Relaxed structures from a DFT study of interstitial H at the (-111) twin boundary in monoclinic HfO2

They can include metastable forms and reference structures, such as a clean host or a free molecule. Learned potentials proposed many of the starting structures, and made any amorphous part.

A periodic cell (1 H, 120 Hf and 240 O atoms, charge +1), relaxed in r2SCAN:
361
Lattice="10.2331 -6.5272 0 9.9524 6.5272 0 3.0351 1.2752 31.4417" pbc="T T T"
O 1.584 0.744 0.183
O 8.312 0.743 0.184
O 15.04 0.744 0.184
O 9.952 -2.697 0.41
O 6.447 3.829 0.411
O 13.176 3.83 0.41
O 6.202 -0.54 0.603
O 12.93 -0.54 0.602
O 9.426 5.987 0.603
Hf 9.883 -4.905 0.664
Hf 6.378 1.622 0.665
Hf 13.107 1.622 0.665
Hf 8.211 -1.347 0.874
Hf 14.939 -1.347 0.872
Hf 11.435 5.18 0.872
Hf 4.999 -2.034 1.273
Hf 11.727 -2.033 1.273
Hf 8.224 4.493 1.272
O 6.921 -2.903 1.382
O 13.649 -2.902 1.382
Hf 3.199 1.582 1.386
Hf 9.927 1.581 1.387
Hf 16.655 1.581 1.386
O 10.145 3.624 1.382
O 3.411 -0.58 1.72
O 10.138 -0.58 1.722
O 16.867 -0.58 1.721
O 11.446 -4.052 1.975
O 7.942 2.475 1.975
O 14.67 2.475 1.975
O 8.666 -4.872 2.29
O 5.161 1.656 2.291
O 11.89 1.654 2.292
O 7.933 -0.887 2.935
O 14.66 -0.887 2.933
O 11.158 5.641 2.932
O 5.153 -1.722 3.317
O 11.881 -1.723 3.317
O 8.378 4.803 3.316
O 2.96 1.374 3.56
O 9.689 1.374 3.561
O 16.417 1.375 3.559
Hf 3.144 -0.812 3.84
Hf 9.87 -0.811 3.842
Hf 16.597 -0.812 3.84
O 9.709 -2.851 3.963
O 6.205 3.676 3.964
O 12.933 3.676 3.962
Hf 11.661 -3.77 4.111
Hf 8.155 2.758 4.113
Hf 14.883 2.758 4.114
Hf 8.416 -4.407 4.28
Hf 4.913 2.118 4.283
Hf 11.642 2.118 4.282
O 10.364 -5.295 4.471
Hf 6.672 -0.801 4.539
Hf 13.401 -0.802 4.537
O 6.859 1.232 4.47
O 13.587 1.231 4.471
Hf 9.899 5.725 4.534
O 6.899 -2.993 4.854
O 13.631 -2.994 4.854
O 10.126 3.533 4.855
O 4.679 0.093 5.057
O 11.408 0.093 5.058
O 18.136 0.093 5.051
O 8.596 -0.703 5.44
O 15.323 -0.706 5.437
O 11.822 5.818 5.436
O 11.452 -3.3 6.105
O 7.945 3.217 6.11
O 14.67 3.223 6.11
O 8.642 -4.125 6.475
O 5.139 2.401 6.48
O 11.87 2.399 6.48
O 6.42 -1.022 6.694
O 13.151 -1.025 6.694
O 9.647 5.501 6.69
Hf 6.656 -3.215 6.995
Hf 13.391 -3.217 6.995
Hf 9.886 3.312 6.994
O 2.962 1.275 7.111
O 9.694 1.278 7.125
O 16.417 1.276 7.107
Hf 4.909 0.384 7.244
Hf 11.643 0.384 7.239
Hf 18.366 0.382 7.225
Hf 1.671 -0.284 7.428
Hf 8.394 -0.275 7.433
Hf 15.123 -0.278 7.43
O 3.614 -1.17 7.578
O 10.342 -1.165 7.575
O 17.068 -1.167 7.57
Hf 10.151 -3.195 7.669
Hf 6.647 3.326 7.683
Hf 13.377 3.322 7.687
O 10.393 -5.395 7.979
O 6.882 1.131 8
O 13.615 1.13 8.003
O 8.162 -2.287 8.211
O 14.893 -2.29 8.219
O 11.388 4.234 8.22
O 12.092 -3.117 8.583
O 8.588 3.427 8.582
O 15.315 3.41 8.586
O 18.166 0.804 9.233
O 4.7 0.81 9.255
O 11.45 0.796 9.256
O 1.899 0.01 9.631
O 8.628 0.008 9.637
O 15.359 0.01 9.638
O 9.903 -3.427 9.818
O 6.409 3.101 9.838
O 13.136 3.105 9.845
Hf 6.627 0.905 10.133
Hf 13.369 0.898 10.145
Hf 20.105 0.929 10.096
O 6.443 -1.126 10.228
O 13.18 -1.131 10.246
O 9.68 5.415 10.261
Hf 8.394 -2.015 10.388
Hf 15.129 -2.013 10.4
Hf 11.618 4.513 10.405
Hf 11.88 -2.675 10.562
Hf 8.385 3.872 10.559
Hf 15.101 3.875 10.568
O 13.834 -3.566 10.741
O 10.325 2.947 10.717
O 17.047 2.955 10.726
Hf 3.421 0.927 10.849
Hf 10.177 0.906 10.831
Hf 16.899 0.912 10.819
O 10.353 -1.283 11.131
O 17.095 -1.272 11.144
O 13.558 5.268 11.16
O 11.648 -4.701 11.368
O 8.157 1.819 11.362
O 14.88 1.829 11.38
O 18.828 1.009 11.726
O 5.371 0.995 11.751
O 12.116 0.996 11.771
O 8.148 -1.569 12.398
O 14.909 -1.531 12.405
O 11.368 4.9 12.434
O 12.111 -2.364 12.735
H 20.514 0.391 12.71
O 8.605 4.128 12.73
O 15.315 4.155 12.721
O 3.167 0.708 13.002
O 9.913 0.671 12.962
O 16.63 0.681 12.969
O 9.897 -3.519 13.318
Hf 10.104 -1.484 13.291
Hf 16.861 -1.487 13.306
O 6.417 3.007 13.318
Hf 13.333 5.064 13.31
Hf 8.321 2.101 13.383
Hf 15.035 2.149 13.408
O 13.118 3.015 13.358
Hf 11.905 -4.277 13.523
O 20.541 0.534 13.672
Hf 5.127 1.445 13.784
Hf 11.845 1.428 13.822
Hf 18.487 1.481 13.766
Hf 6.937 -1.518 14.022
Hf 13.692 -1.5 14.021
O 7.119 0.626 14.046
O 13.842 0.648 14.101
Hf 10.148 4.85 14.076
O 13.764 -3.65 14.205
O 10.095 2.748 14.307
O 16.827 2.794 14.271
O 5.012 -0.649 14.514
O 18.508 -0.639 14.515
O 11.731 -0.677 14.551
O 8.846 -1.253 14.86
O 15.573 -1.281 14.897
O 12.033 5.345 14.876
O 11.584 -3.897 15.551
O 18.738 2.215 15.641
O 5.301 2.232 15.684
O 12.007 2.263 15.698
O 8.033 3.314 15.933
O 14.768 3.298 15.898
O 6.927 -1.919 16.221
O 13.513 -1.923 16.217
O 10.149 4.608 16.244
O 3.516 0.378 16.387
O 10.204 0.427 16.355
O 16.939 0.378 16.361
Hf 13.617 -4.101 16.472
Hf 10.056 2.487 16.549
Hf 16.802 2.463 16.506
Hf 4.983 -1.101 16.683
Hf 18.407 -1.111 16.679
Hf 11.731 -0.905 16.739
Hf 8.395 -0.523 16.878
Hf 15.125 -0.509 16.894
Hf 11.632 6.039 16.909
O 19.884 0.341 17.037
Hf 10.129 -4.153 17.122
O 6.432 0.345 17.06
O 13.15 0.412 17.154
Hf 6.607 2.419 17.182
Hf 13.345 2.485 17.173
O 9.929 -1.964 17.364
O 16.545 -1.92 17.471
O 13.06 4.613 17.472
O 12.052 -4.956 17.748
O 8.517 1.537 17.706
O 15.258 1.548 17.689
O 18.062 2.539 18.068
O 4.581 2.553 18.099
O 11.302 2.583 18.116
O 12.05 -1.648 18.648
O 8.533 4.873 18.642
O 15.266 4.866 18.645
O 8.138 -0.851 18.984
O 14.831 -0.806 19.021
O 11.329 5.726 19.03
O 10.3 -3.901 19.301
O 6.804 2.631 19.33
O 13.531 2.639 19.327
Hf 10.1 -1.737 19.577
Hf 16.809 -1.706 19.611
O 10.295 0.334 19.622
O 17.012 0.342 19.647
Hf 13.307 4.826 19.619
O 3.56 0.341 19.67
Hf 8.33 1.21 19.847
Hf 15.045 1.221 19.849
Hf 11.825 -5.298 19.861
Hf 4.83 1.899 20.046
Hf 18.288 1.897 20.037
Hf 11.558 1.898 20.051
O 9.59 2.763 20.238
O 16.331 2.767 20.213
O 13.104 -3.755 20.252
Hf 6.597 -1.728 20.258
Hf 13.32 -1.721 20.27
Hf 9.811 4.805 20.264
O 6.36 0.449 20.555
O 13.075 0.462 20.573
O 19.804 0.463 20.572
O 8.571 -2.61 20.796
O 15.295 -2.601 20.805
O 11.786 3.924 20.806
O 11.367 -1.786 21.155
O 18.106 -1.779 21.164
O 14.609 4.737 21.165
O 8.539 0.726 21.823
O 15.261 0.741 21.825
O 21.989 0.732 21.838
O 4.607 1.593 22.202
O 11.326 1.598 22.202
O 18.055 1.596 22.198
O 6.825 -1.512 22.412
O 13.546 -1.508 22.417
O 10.043 5.018 22.417
Hf 6.59 0.675 22.723
Hf 13.314 0.682 22.729
Hf 20.043 0.679 22.73
O 10.284 -3.806 22.799
O 6.781 2.719 22.799
O 13.505 2.723 22.804
Hf 8.332 -2.915 22.992
Hf 15.059 -2.916 22.995
Hf 11.553 3.615 22.998
Hf 11.579 -2.263 23.157
Hf 8.076 4.263 23.161
Hf 14.807 4.263 23.162
O 9.626 -1.371 23.333
O 16.352 -1.369 23.329
O 12.851 5.158 23.334
Hf 3.094 0.673 23.425
Hf 9.822 0.671 23.424
Hf 16.55 0.673 23.422
O 13.089 -3.668 23.719
O 9.582 2.859 23.721
O 16.312 2.859 23.72
O 5.079 -0.245 23.931
O 11.802 -0.241 23.931
O 18.53 -0.242 23.933
O 7.873 0.613 24.305
O 14.602 0.614 24.306
O 21.329 0.617 24.312
O 15.262 -3.395 24.975
O 11.756 3.132 24.977
O 18.486 3.13 24.974
O 11.342 -2.569 25.329
O 7.836 3.958 25.331
O 14.566 3.957 25.332
O 3.329 0.892 25.568
O 10.054 0.891 25.568
O 16.783 0.892 25.567
Hf 13.321 -3.452 25.889
O 6.808 -1.415 25.896
O 13.535 -1.414 25.896
Hf 9.816 3.075 25.891
Hf 16.546 3.074 25.89
O 10.03 5.113 25.897
Hf 11.577 -0.549 26.108
Hf 18.305 -0.548 26.109
Hf 14.802 5.978 26.109
Hf 8.085 0.132 26.298
Hf 14.813 0.133 26.299
Hf 11.309 6.66 26.3
Hf 9.827 -3.467 26.544
O 6.116 1.012 26.481
O 12.844 1.012 26.481
O 19.572 1.012 26.484
Hf 6.322 3.06 26.546
Hf 13.051 3.06 26.547
O 9.6 -1.282 26.813
O 16.328 -1.281 26.814
O 12.824 5.246 26.814
O 11.798 -4.362 27.117
O 8.293 2.165 27.117
O 15.022 2.164 27.118
O 14.594 -3.511 27.494
O 11.089 3.016 27.496
O 17.818 3.016 27.494
O 11.822 -1.219 28.038
O 18.55 -1.221 28.039
O 15.046 5.308 28.038
O 7.871 -0.185 28.432
O 14.599 -0.184 28.433
O 11.094 6.343 28.434
O 10.063 -3.259 28.676
O 6.559 3.268 28.676
O 13.287 3.268 28.677
Hf 9.783 -1.075 28.976
Hf 16.511 -1.075 28.976
Hf 13.006 5.452 28.976
O 3.263 0.993 29.058
O 9.991 0.993 29.058
O 16.72 0.993 29.058
Hf 8.001 1.856 29.26
Hf 14.729 1.856 29.261
Hf 21.457 1.856 29.26
Hf 14.931 -4.083 29.469
Hf 11.427 2.444 29.47
Hf 18.155 2.444 29.469
Hf 13.05 -1.118 29.636
Hf 9.545 5.409 29.636
Hf 16.274 5.409 29.636
O 6.171 0.954 29.791
O 12.899 0.954 29.792
O 19.627 0.954 29.792
O 12.977 -3.276 29.92
O 9.473 3.251 29.92
O 16.201 3.251 29.92
O 8.347 -1.918 30.239
O 15.075 -1.918 30.239
O 11.571 4.61 30.241
O 11.1 -0.915 30.46
O 17.829 -0.915 30.459
O 14.325 5.612 30.459
O 7.504 2.648 31.265
O 14.232 2.648 31.265
O 20.961 2.648 31.265

A periodic cell (120 Hf and 240 O atoms), relaxed in r2SCAN:
360
Lattice="10.2331 -6.5272 0 9.9524 6.5272 0 3.0351 1.2752 31.4417" pbc="T T T"
O 1.585 0.744 0.183
O 8.312 0.743 0.183
O 15.041 0.744 0.182
O 9.955 -2.696 0.408
O 6.449 3.831 0.408
O 13.179 3.832 0.408
O 6.204 -0.54 0.611
O 12.932 -0.54 0.61
O 9.428 5.988 0.611
Hf 9.883 -4.905 0.665
Hf 6.378 1.622 0.666
Hf 13.107 1.622 0.665
Hf 8.211 -1.347 0.876
Hf 14.94 -1.346 0.875
Hf 11.436 5.181 0.876
Hf 4.999 -2.034 1.282
Hf 11.728 -2.034 1.28
Hf 8.224 4.492 1.279
O 6.92 -2.905 1.375
O 13.649 -2.905 1.375
Hf 3.2 1.58 1.391
Hf 9.928 1.58 1.39
Hf 16.657 1.58 1.39
O 10.145 3.622 1.376
O 3.413 -0.581 1.725
O 10.141 -0.581 1.724
O 16.87 -0.581 1.723
O 11.448 -4.054 1.975
O 7.944 2.473 1.974
O 14.672 2.473 1.975
O 8.667 -4.866 2.29
O 5.162 1.661 2.291
O 11.891 1.66 2.29
O 7.936 -0.897 2.937
O 14.665 -0.897 2.934
O 11.161 5.631 2.936
O 5.158 -1.729 3.321
O 11.886 -1.729 3.32
O 8.382 4.798 3.319
O 2.964 1.37 3.562
O 9.693 1.371 3.561
O 16.421 1.371 3.561
Hf 9.872 -0.816 3.849
Hf 16.602 -0.816 3.847
Hf 3.145 -0.816 3.85
O 9.716 -2.856 3.971
O 6.21 3.671 3.97
O 12.939 3.671 3.969
Hf 11.665 -3.773 4.122
Hf 8.159 2.753 4.12
Hf 14.888 2.753 4.121
Hf 8.422 -4.415 4.29
Hf 4.917 2.111 4.293
Hf 11.646 2.112 4.289
O 10.369 -5.302 4.465
Hf 6.677 -0.807 4.548
Hf 13.407 -0.809 4.545
O 6.863 1.225 4.463
O 13.592 1.224 4.464
Hf 9.903 5.72 4.545
O 6.909 -2.999 4.857
O 13.636 -3 4.858
O 10.132 3.528 4.857
O 4.685 0.086 5.058
O 11.414 0.086 5.056
O 18.143 0.086 5.053
O 8.6 -0.703 5.442
O 15.329 -0.706 5.439
O 11.825 5.821 5.442
O 11.458 -3.318 6.113
O 7.953 3.207 6.111
O 14.68 3.21 6.11
O 8.655 -4.138 6.48
O 5.148 2.389 6.482
O 11.878 2.387 6.478
O 6.429 -1.032 6.697
O 13.158 -1.034 6.695
O 9.654 5.495 6.695
Hf 6.668 -3.226 7.003
Hf 13.395 -3.226 7.009
Hf 9.892 3.301 7.003
O 2.972 1.265 7.12
O 9.702 1.266 7.123
O 16.43 1.266 7.115
Hf 11.649 0.373 7.25
Hf 4.917 0.376 7.261
Hf 18.38 0.376 7.252
Hf 1.675 -0.288 7.447
Hf 8.403 -0.287 7.446
Hf 15.132 -0.287 7.441
O 3.623 -1.18 7.578
O 10.351 -1.179 7.573
O 17.079 -1.178 7.571
Hf 10.163 -3.214 7.695
Hf 6.656 3.315 7.692
Hf 13.385 3.312 7.692
O 10.404 -5.406 8.003
O 6.892 1.121 8.002
O 13.623 1.12 8
O 8.176 -2.301 8.215
O 14.904 -2.3 8.216
O 11.4 4.224 8.214
O 12.101 -3.122 8.592
O 8.596 3.41 8.582
O 15.325 3.403 8.583
O 18.18 0.796 9.246
O 4.713 0.799 9.262
O 11.456 0.789 9.255
O 1.914 -0.002 9.64
O 8.64 0.001 9.638
O 15.366 -0.001 9.633
O 9.917 -3.441 9.838
O 6.418 3.089 9.837
O 13.147 3.089 9.839
Hf 6.639 0.897 10.148
O 6.459 -1.136 10.225
O 13.188 -1.142 10.244
Hf 13.375 0.886 10.15
Hf 20.117 0.904 10.158
O 9.69 5.392 10.238
Hf 8.407 -2.024 10.403
Hf 15.134 -2.023 10.406
Hf 11.634 4.502 10.407
Hf 11.891 -2.688 10.593
Hf 8.393 3.864 10.572
Hf 15.115 3.865 10.573
O 13.85 -3.581 10.734
O 10.34 2.939 10.719
O 17.063 2.947 10.726
Hf 10.182 0.901 10.843
Hf 16.908 0.904 10.833
Hf 3.429 0.913 10.869
O 10.364 -1.286 11.133
O 17.091 -1.284 11.136
O 13.587 5.252 11.141
O 11.67 -4.707 11.383
O 8.17 1.815 11.371
O 14.894 1.815 11.372
O 18.827 0.983 11.735
O 5.386 0.985 11.76
O 12.124 0.984 11.767
O 8.161 -1.561 12.399
O 14.896 -1.547 12.403
O 11.4 4.925 12.407
O 12.103 -2.386 12.742
O 8.617 4.144 12.718
O 15.335 4.14 12.718
O 3.18 0.673 12.998
O 9.923 0.669 12.968
O 16.639 0.667 12.969
O 9.889 -3.529 13.292
Hf 10.126 -1.494 13.296
Hf 16.855 -1.492 13.307
O 6.423 2.998 13.317
O 13.138 2.994 13.33
Hf 13.356 5.043 13.308
Hf 8.341 2.119 13.406
Hf 15.057 2.12 13.407
Hf 11.828 -4.379 13.539
Hf 5.131 1.438 13.799
Hf 11.847 1.444 13.822
Hf 18.572 1.425 13.782
Hf 6.953 -1.535 14.024
Hf 13.673 -1.537 14.019
O 20.533 0.581 13.971
Hf 10.172 5.005 14.019
O 7.142 0.63 14.078
O 13.851 0.636 14.113
O 13.719 -3.703 14.224
O 10.108 2.775 14.299
O 16.825 2.785 14.285
O 5.033 -0.655 14.511
O 11.737 -0.671 14.545
O 18.451 -0.669 14.521
O 8.864 -1.274 14.866
O 15.57 -1.295 14.89
O 12.083 5.271 14.874
O 11.565 -3.705 15.61
O 18.725 2.245 15.656
O 5.297 2.25 15.684
O 12.012 2.276 15.692
O 8.032 3.304 15.929
O 14.763 3.317 15.915
O 6.921 -1.899 16.221
O 13.539 -1.905 16.218
O 10.134 4.648 16.216
O 3.493 0.392 16.348
O 10.205 0.44 16.344
O 16.928 0.391 16.363
Hf 13.595 -4.082 16.463
Hf 10.054 2.512 16.51
Hf 16.795 2.476 16.495
Hf 4.969 -1.088 16.67
Hf 18.402 -1.095 16.667
Hf 11.715 -0.93 16.713
Hf 8.39 -0.505 16.867
Hf 15.112 -0.504 16.876
Hf 11.611 6.04 16.884
Hf 10.123 -4.128 17.113
O 6.415 0.356 17.074
O 13.123 0.41 17.149
O 19.856 0.362 17.078
Hf 6.603 2.428 17.174
Hf 13.335 2.486 17.169
O 9.902 -1.933 17.387
O 16.541 -1.911 17.465
O 13.051 4.631 17.472
O 12.042 -4.964 17.731
O 8.516 1.545 17.703
O 15.24 1.55 17.688
O 4.569 2.564 18.096
O 11.289 2.604 18.105
O 18.039 2.572 18.078
O 12.041 -1.656 18.64
O 8.523 4.866 18.64
O 15.255 4.872 18.643
O 8.123 -0.834 18.99
O 14.824 -0.804 19.017
O 11.32 5.729 19.022
O 10.295 -3.889 19.301
O 6.795 2.638 19.328
O 13.521 2.648 19.326
Hf 10.086 -1.724 19.571
Hf 16.8 -1.7 19.598
O 10.289 0.342 19.622
O 17.005 0.348 19.643
Hf 13.296 4.835 19.607
O 3.551 0.348 19.663
Hf 11.812 -5.293 19.841
Hf 8.319 1.218 19.833
Hf 15.036 1.226 19.834
Hf 4.819 1.907 20.031
Hf 11.546 1.908 20.032
Hf 18.278 1.907 20.02
O 13.094 -3.752 20.249
Hf 6.584 -1.721 20.245
O 9.583 2.768 20.241
O 16.318 2.772 20.222
Hf 9.8 4.811 20.25
Hf 13.309 -1.717 20.254
O 6.35 0.458 20.555
O 13.067 0.468 20.565
O 19.796 0.469 20.566
O 8.562 -2.604 20.795
O 15.287 -2.597 20.802
O 11.778 3.931 20.804
O 11.36 -1.776 21.152
O 18.096 -1.77 21.161
O 14.598 4.749 21.162
O 8.53 0.732 21.819
O 15.253 0.743 21.82
O 21.981 0.737 21.83
O 4.599 1.597 22.2
O 11.321 1.602 22.198
O 18.049 1.6 22.196
O 6.818 -1.507 22.409
O 13.539 -1.503 22.412
O 10.036 5.024 22.414
Hf 6.582 0.68 22.713
Hf 13.307 0.686 22.717
Hf 20.035 0.684 22.718
O 10.278 -3.801 22.796
O 6.774 2.724 22.797
O 13.499 2.727 22.8
Hf 8.323 -2.911 22.98
Hf 15.051 -2.911 22.984
Hf 11.545 3.62 22.985
Hf 11.573 -2.257 23.146
Hf 8.069 4.269 23.149
Hf 14.8 4.269 23.15
O 9.62 -1.367 23.33
O 16.346 -1.366 23.328
O 12.843 5.162 23.331
Hf 3.085 0.677 23.413
Hf 9.814 0.676 23.412
Hf 16.542 0.677 23.411
O 13.083 -3.662 23.715
O 9.577 2.864 23.717
O 16.306 2.864 23.716
O 5.072 -0.241 23.928
O 11.797 -0.238 23.927
O 18.524 -0.239 23.929
O 7.867 0.618 24.301
O 14.595 0.62 24.302
O 21.322 0.621 24.306
O 15.256 -3.39 24.971
O 11.751 3.137 24.972
O 18.48 3.136 24.969
O 11.337 -2.565 25.326
O 7.832 3.962 25.329
O 14.561 3.961 25.33
O 3.323 0.895 25.563
O 10.05 0.895 25.563
O 16.778 0.896 25.562
Hf 13.317 -3.448 25.881
O 6.804 -1.411 25.895
O 13.531 -1.41 25.894
Hf 9.812 3.079 25.883
Hf 16.542 3.078 25.882
O 10.026 5.117 25.895
Hf 11.572 -0.545 26.1
Hf 18.3 -0.544 26.1
Hf 14.796 5.982 26.1
Hf 8.081 0.137 26.291
Hf 14.809 0.137 26.291
Hf 11.305 6.664 26.292
Hf 9.822 -3.464 26.537
O 6.112 1.015 26.477
O 12.84 1.015 26.477
O 19.568 1.015 26.479
Hf 6.317 3.063 26.539
Hf 13.046 3.063 26.539
O 9.597 -1.277 26.809
O 16.325 -1.276 26.81
O 12.821 5.25 26.811
O 11.795 -4.359 27.112
O 8.29 2.168 27.113
O 15.019 2.167 27.113
O 14.59 -3.51 27.491
O 11.085 3.018 27.492
O 17.814 3.017 27.49
O 11.819 -1.213 28.035
O 18.547 -1.214 28.035
O 15.043 5.314 28.035
O 7.869 -0.18 28.429
O 14.597 -0.18 28.43
O 11.092 6.347 28.431
O 10.063 -3.256 28.67
O 6.558 3.272 28.671
O 13.286 3.272 28.671
Hf 9.783 -1.071 28.971
Hf 16.51 -1.071 28.971
Hf 13.006 5.457 28.972
O 3.26 0.997 29.059
O 9.988 0.997 29.059
O 16.716 0.997 29.058
Hf 7.998 1.859 29.256
Hf 14.726 1.859 29.255
Hf 21.455 1.859 29.255
Hf 14.929 -4.077 29.466
Hf 11.425 2.45 29.467
Hf 18.154 2.45 29.466
Hf 13.048 -1.115 29.632
Hf 9.543 5.412 29.633
Hf 16.272 5.413 29.632
O 6.168 0.958 29.785
O 12.896 0.958 29.786
O 19.624 0.958 29.786
O 12.974 -3.273 29.918
O 9.469 3.254 29.918
O 16.198 3.254 29.917
O 8.345 -1.922 30.226
O 15.073 -1.921 30.227
O 11.569 4.607 30.229
O 11.099 -0.912 30.458
O 17.828 -0.912 30.458
O 14.324 5.615 30.458
O 7.504 2.644 31.265
O 14.233 2.644 31.265
O 20.962 2.644 31.265
